Simulation summary

With vdW-DF2, we obtain for SiH3(NiPr2)/W(110), clean surface (coverage 0.88 per nm², reacted: split into SiC6H16N (on W) and H (on W), 1 C-H bond opened) (remark: the same calculation in r2SCAN+rVV10 missed its lab check; other products may be lower) a reactive adsorption energy from the gas (negative if exothermic) of -1.79 eV.
With HSE06-D3//r²SCAN+rVV10, we obtain for SiMe2(NMe2)2 adsorbed on bare rutile SnO2(110) (coverage 0.78 per nm², reacted: split into SiC4H12N (on O) and C2H6N (on Sn), 1 Si-N bond opened) (remark: not checked against measurements; depends on the slab's thickness; other products may be lower) a reactive adsorption energy from the gas (negative if exothermic) of -2.81 eV.
Calculations on B2H6 adsorbed at the bare TiN(111) surface terminated by Ti atoms (coverage 1.08 per nm², reacted: split into 2 × BH2 (on Ti) and 2 × H (on Ti), 4 B-H bonds opened) with rev-vdW-DF2 (remark: the same calculation in r2SCAN+rVV10 missed its lab check; may include a change of the slab's magnetic state) yield a reactive adsorption energy from the gas (negative if exothermic) of -5.59 eV.
With HSE06-D3//r²SCAN+rVV10, we obtain for CO2 adsorbed on amorphous SiO2 with 4.1 OH per nm² (coverage 0.69 per nm², reacted: its C on 1 O, 1 of its O on 1 Si, inserted into a surface bond, and in the surface 1 Si-O bond opened) (remark: the same calculation in r2SCAN+rVV10 missed its lab check; one small patch, and a learned potential made the glass; the surface is metastable, as it has a lower form; other products may be lower) a reactive adsorption energy from the gas (negative if exothermic) of -0.50 eV.
With rev-vdW-DF2//r²SCAN+rVV10, we obtain for C2H4 at the mono-H-terminated Si(111) surface, one H per topmost Si (coverage 0.87 per nm², reacted: C2H5 (with H from the surface, on Si)) (remark: not checked against measurements; other products may be lower) a reactive adsorption energy from the gas (negative if exothermic) of -1.50 eV.
Calculations on XeF2 adsorbate on a clean TiO2(101) substrate (anatase phase) (coverage 0.86 per nm², reacted: split into Xe (unbound) and 2 × F (on Ti), 2 Xe-F bonds opened) with HSE06-D3//r²SCAN+rVV10 (remark: not checked against measurements; other products may be lower) yield a reactive adsorption energy from the gas (negative if exothermic) of -1.84 eV.
Calculations on HBr adsorbed on bare C54-TiSi2(001) (coverage 0.64 per nm², reacted: split into Br (on Ti) and H (on Si and Ti), 1 Br-H bond opened) with RPBE (remark: not checked against measurements; the thin slab distorts; the surface is metastable, as it has a lower form; other products may be lower) yield a reactive adsorption energy from the gas (negative if exothermic) of -1.84 eV.
Calculations on SiH4/diamond(100)-2×1 (bare, symmetric dimers) (coverage 0.99 per nm², reacted: split into SiH3 (on C) and H (on C), 1 Si-H bond opened) with RPBE-D3//r²SCAN+rVV10 (remark: the same calculation in r2SCAN+rVV10 missed its lab check; other products may be lower) yield a reactive adsorption energy from the gas (negative if exothermic) of -3.65 eV.
With ωB97M-V//r²SCAN+rVV10, we obtain for O2 on Ge(100)-(2×1) with each dimer atom capped by a single H (coverage 0.78 per nm², reacted: 2 of its O on 1 Ge, inserted into a surface bond, and in the surface 1 Ge-Ge bond opened) (remark: not checked against measurements; other products may be lower) a reactive adsorption energy from the gas (negative if exothermic) of -1.46 eV.
With RPBE-D3//r²SCAN+rVV10, we obtain for hexafluorobutadiene adsorbed on hydroxylated wurtzite ZnO(10-10), with 3.0 terminal OH, 3.0 bridging OH and 3.0 H2O per nm² (coverage 0.75 per nm², reacted: C4HOF6 (with OH from the surface, on Zn)) (remark: not checked against measurements; other products may be lower) a reactive adsorption energy from the gas (negative if exothermic) of -0.74 eV.
With vdW-DF2, we obtain for HfCp2Cl2 adsorbed on bare Ru(0001) (coverage 0.99 per nm², reacted: split into HfC10H10Cl (on Ru) and Cl (on Ru), 1 Hf-Cl bond opened) (remark: the same calculation in r2SCAN+rVV10 missed its lab check; other products may be lower) a reactive adsorption energy from the gas (negative if exothermic) of -0.87 eV.
With rev-vdW-DF2//r²SCAN+rVV10, we obtain for O* on a-Al2O3, OH density 7.2 nm⁻² (coverage 0.90 per nm², reacted: O2H (with OH from the surface, on Al)) (remark: not checked against measurements; one small patch, and a learned potential made the glass; the surface is metastable, as it has a lower form; other products may be lower) a reactive adsorption energy from the gas (negative if exothermic) of -2.27 eV.
Calculations on Si2H6 adsorbed on bare Cu(111) (coverage 1.14 per nm², reacted: split into 2 × SiH3 (on Cu), 1 Si-Si bond opened) with RPBE (remark: the same calculation in r2SCAN+rVV10 missed its lab check; other products may be lower) yield a reactive adsorption energy from the gas (negative if exothermic) of -0.27 eV.
With HSE06-D3//r²SCAN+rVV10, we obtain for HBr adsorbed on fluorinated β-Ga2O3(010), with 2.9 terminal F and 8.7 bridging F per nm² (coverage 0.73 per nm², reacted: split into Br (on Ga) and H (on F), 1 Br-H bond opened) (remark: not checked against measurements; the surface is metastable, as it has a lower form; other products may be lower) a reactive adsorption energy from the gas (negative if exothermic) of -1.01 eV.
With rev-vdW-DF2, we obtain for H2S on clean CoSi2(111) with a Si-Co-Si trilayer termination (coverage 0.91 per nm², reacted: split into SH (on Co and Si) and H (on Co), 1 S-H bond opened) (remark: not checked against measurements; other products may be lower) a reactive adsorption energy from the gas (negative if exothermic) of -1.73 eV.
Calculations on Br2 on a (2×2)-O overlayer at fcc hollows on Ir(111), θ_O = 1/4 ML (coverage 0.98 per nm², reacted: split into 2 × Br (on Ir), 1 Br-Br bond opened) with vdW-DF2 (remark: not checked against measurements; other products may be lower) yield a reactive adsorption energy from the gas (negative if exothermic) of -2.44 eV.
Calculations on AlCl3 adsorbed at the bare (-111) face of monoclinic ZrO2 (coverage 0.75 per nm², reacted: split into AlCl2 (on O and Zr) and Cl (on Zr), 1 Al-Cl bond opened) with r²SCAN+rVV10 (remark: not checked against measurements; counts from the monomer, though the vapour can be largely dimers; other products may be lower) yield a reactive adsorption energy from the gas (negative if exothermic) of -3.55 eV.
Calculations on GeH4 on a (2×1)-O overlayer at threefold hollows on Mo(110), θ_O = 1/2 ML (coverage 0.89 per nm², reacted: split into GeH3 (on Mo) and H (on Mo), 1 Ge-H bond opened) with RPBE (remark: not checked against measurements; other products may be lower) yield a reactive adsorption energy from the gas (negative if exothermic) of -0.55 eV.
With RPBE, we obtain for MeOH adsorbed on bare Ti(0001) (coverage 0.84 per nm², reacted: split into CH3O (on Ti) and H (on Ti), 1 O-H bond opened) (remark: the same calculation in r2SCAN+rVV10 missed its lab check; the slab's magnetism is unchecked; other products may be lower) a reactive adsorption energy from the gas (negative if exothermic) of -3.02 eV.
Calculations on RuCpEt(CO)2 adsorbed on bare θ-TaN(0001), ending in Ta (coverage 1.12 per nm², reacted: split into RuC7H5O2 (on Ta) and C2H5 (on Ta), 1 Ru-C bond opened) with vdW-DF2 (remark: the same calculation in r2SCAN+rVV10 missed its lab check; the surface is metastable, as it has a lower form; other products may be lower) yield a reactive adsorption energy from the gas (negative if exothermic) of -5.10 eV.
Calculations on SiH4/a-HfO2, clean amorphous surface (coverage 0.84 per nm², reacted: split into SiH3 (on O) and H (on Hf), 1 Si-H bond opened) with HSE06-D3//r²SCAN+rVV10 (remark: not checked against measurements; one small patch, and a learned potential made the glass; other products may be lower) yield a reactive adsorption energy from the gas (negative if exothermic) of -1.63 eV.
Calculations on HCl adsorbed on bare ZrN(100) (coverage 0.73 per nm², reacted: split into Cl (on Zr) and H (on Zr), 1 Cl-H bond opened) with r²SCAN+rVV10 (remark: this method missed its lab check; the program warned about an electronic state) yield a reactive adsorption energy from the gas (negative if exothermic) of -2.86 eV.
Calculations on Cl2/Rh(111), clean surface (coverage 1.01 per nm², reacted: split into 2 × Cl (on Rh), 1 Cl-Cl bond opened) with r²SCAN+rVV10 (remark: this method missed its lab check) yield a reactive adsorption energy from the gas (negative if exothermic) of -4.85 eV.
With rev-vdW-DF2//r²SCAN+rVV10, we obtain for B2H6-adsorbed hydroxylated bixbyite Y2O3 (111) surface, 3.1 bridging OH groups/nm² (coverage 0.52 per nm², reacted: split into BH4 (on Y) and BH2 (on O), 2 B-H bonds opened) (remark: not checked against measurements; other products may be lower) a reactive adsorption energy from the gas (negative if exothermic) of -2.27 eV.
Calculations on SiH4 adsorbed on bare Pd(111) (coverage 0.95 per nm², reacted: split into SiH (on Pd) and 3 × H (on Pd), 3 Si-H bonds opened) with r²SCAN+rVV10 (remark: this method missed its lab check) yield a reactive adsorption energy from the gas (negative if exothermic) of -3.69 eV.
Calculations on SiH4 adsorbed on bare amorphous InGaZnO4 (coverage 0.86 per nm², reacted: split into SiH3 (on O) and H (on Ga), 1 Si-H bond opened) with RPBE-D3//r²SCAN+rVV10 (remark: not checked against measurements; one small patch, and a learned potential made the glass; other products may be lower) yield a reactive adsorption energy from the gas (negative if exothermic) of -1.68 eV.
Calculations on GaMe3 adsorbed on hydroxylated bixbyite In2O3(111), with 3.4 bridging OH per nm² (coverage 0.56 per nm², reacted: split into GaC2H6 (on O) and CH3 (on O), 1 Ga-C bond opened) with r²SCAN+rVV10 (remark: not checked against measurements; electrons probably enter the slab's conduction band, so it's sensitive to the cell and method; other products may be lower) yield a reactive adsorption energy from the gas (negative if exothermic) of -1.67 eV.